GGA-PBEsol gives BeZn3SeTe3 (Amm2) a hole effective mass (harmonic mean over directions) of 0.226 m_0, a shear modulus (VRH average) of 28.47 GPa, a Hill Young's modulus EH of 73.03 GPa, a polycrystalline Poisson's ratio ν (Hill average) of 0.282 and a longitudinal wave speed cL in a polycrystal of 4.115 km s⁻¹. r²SCAN gives orthorhombic Cd2SrS3 (Immm) a hole effective mass (harmonic mean over directions) of 0.492 m_0. r²SCAN predicts that orthorhombic YTeF (Cmcm) has a hole effective mass (harmonic mean over directions) of 0.453 m_0, a shear modulus (VRH average) of 25.21 GPa, a Hill Young's modulus EH of 64.75 GPa, a maximum zone-centre vibrational frequency of the computational cell of 428.8 cm-1, a polycrystalline Poisson's ratio ν (Hill average) of 0.284 and a longitudinal wave speed cL in a polycrystal of 3.994 km s⁻¹. r²SCAN predicts that tetragonal CuSc3P2Te2 (P-4m2) has a hole effective mass (harmonic mean over directions) of 1.293 m_0. r²SCAN predicts that monoclinic GeBiF5 (C2/c) has a hole effective mass (harmonic mean over directions) of 1.040 m_0. LDA predicts that rhombohedral Ba2AuP (R-3m) (remark: doubtful) has a hole effective mass (harmonic mean over directions) of 0.860 m_0. GGA-PBEsol predicts that rhombohedral ordered Mg0.4Cd0.6S0.2Te0.8 (R3m) has a hole effective mass (harmonic mean over directions) of 0.259 m_0. GGA-PBEsol gives orthorhombic Na2SiP2 (Ibam) a hole effective mass (harmonic mean over directions) of 1.134 m_0, a shear modulus (VRH average) of 12.67 GPa, a Hill Young's modulus EH of 33.70 GPa, a polycrystalline Poisson's ratio ν (Hill average) of 0.330 and a longitudinal wave speed cL in a polycrystal of 4.890 km s⁻¹. r²SCAN predicts that monoclinic ordered Na3InAs1.5P0.5 (Cm) has a hole effective mass (harmonic mean over directions) of 0.331 m_0. GGA-PBEsol gives orthorhombic BaCaCdAs2 (Cmc21) a hole effective mass (harmonic mean over directions) of 0.209 m_0, a shear modulus (VRH average) of 29.04 GPa, a Hill Young's modulus EH of 71.89 GPa, a polycrystalline Poisson's ratio ν (Hill average) of 0.238 and a longitudinal wave speed cL in a polycrystal of 3.979 km s⁻¹. LDA gives rhombohedral ordered Sn0.5Ge0.5S0.5Se0.5 (R3m) (remark: doubtful) a hole effective mass (harmonic mean over directions) of 0.265 m_0. SG4 predicts that orthorhombic La2CdPbO4Br2 (Amm2) (remark: doubtful) has a hole effective mass (harmonic mean over directions) of 1.707 m_0. LDA predicts that orthorhombic RbCa2Cl5 (Immm) (remark: doubtful) has a hole effective mass (harmonic mean over directions) of 2.165 m_0. r²SCAN gives monoclinic CsRbLi4I6 (C2/m) a hole effective mass (harmonic mean over directions) of 0.788 m_0. rev-vdW-DF2 predicts that monoclinic PbZnCd2Se2Te2 (Cm) has a hole effective mass (harmonic mean over directions) of 0.476 m_0. GGA-PBEsol gives monoclinic ordered Sr2Cd0.5Hg0.5As2 (Cm) (remark: doubtful: the gap is so narrow that the bands may be inverted) a hole effective mass (harmonic mean over directions) of 0.161 m_0. r2SCAN+D3(BJ) predicts that orthorhombic ordered In0.6Al0.4P0.8Sb0.2 (Imm2) has a hole effective mass (harmonic mean over directions) of 0.358 m_0. AM05 predicts that monoclinic SrSnS3 (C2/m) has a hole effective mass (harmonic mean over directions) of 0.605 m_0. vdW-DF-cx gives BaMg3O4 (Cmmm) a hole effective mass (harmonic mean over directions) of 1.045 m_0. r²SCAN predicts that CdZn3Se2Te2 (R3m) has a hole effective mass (harmonic mean over directions) of 0.279 m_0. rVV10 predicts that monoclinic Pb2CdO2I2 (C2/m) has a hole effective mass (harmonic mean over directions) of 1.175 m_0, a shear modulus (VRH average) of 15.50 GPa, a Hill Young's modulus EH of 40.37 GPa and a polycrystalline Poisson's ratio ν (Hill average) of 0.303. GGA-PBEsol predicts that rhombohedral ordered Sc0.4In0.4Ga0.2N (R3m) (remark: doubtful) has a hole effective mass (harmonic mean over directions) of 0.447 m_0. HSE gives orthorhombic Na2HgSiS2Se2 (Fmm2) (remark: doubtful) a hole effective mass (harmonic mean over directions) of 0.993 m_0. GGA-PBEsol predicts that ScAgS2 (C2) has a hole effective mass (harmonic mean over directions) of 0.601 m_0, a shear modulus (VRH average) of 24.54 GPa, a Hill Young's modulus EH of 66.07 GPa, a polycrystalline Poisson's ratio ν (Hill average) of 0.346 and a longitudinal wave speed cL in a polycrystal of 4.676 km s⁻¹. HISS+SOC predicts that trigonal CaPbSO6 (P312) (remark: doubtful) has a hole effective mass (harmonic mean over directions) of 7.281 m_0. GGA-PBEsol gives monoclinic ordered Sr2OI1.5Br0.5 (Cm) (remark: doubtful) a hole effective mass (harmonic mean over directions) of 1.091 m_0. LDA gives Sr2CdO2Br2 (C2/m) a hole effective mass (harmonic mean over directions) of 1.938 m_0. GGA-PBEsol gives Lu2BiAsO8 (C2) (remark: doubtful) a hole effective mass (harmonic mean over directions) of 5.150 m_0. SCAN gives orthorhombic ScSbO4 (Cmmm) a hole effective mass (harmonic mean over directions) of 1.675 m_0. PBEsol+U+D4 gives hexagonal BaMgOS (P63mc) a hole effective mass (harmonic mean over directions) of 2.744 m_0, a shear modulus (VRH average) of 25.19 GPa, a Hill Young's modulus EH of 66.34 GPa, an elastic constant C11 of 95.30 GPa and an elastic constant C12 of 49.86 GPa. GGA-PBEsol gives orthorhombic ScIn2N3 (Immm) a hole effective mass (harmonic mean over directions) of 0.430 m_0, a shear modulus (VRH average) of 105.1 GPa, a Hill Young's modulus EH of 265.8 GPa, a polycrystalline Poisson's ratio ν (Hill average) of 0.265 and a longitudinal wave speed cL in a polycrystal of 6.747 km s⁻¹. LDA predicts that Ca3AsF3 (P21/m) (remark: doubtful) has a hole effective mass (harmonic mean over directions) of 0.591 m_0.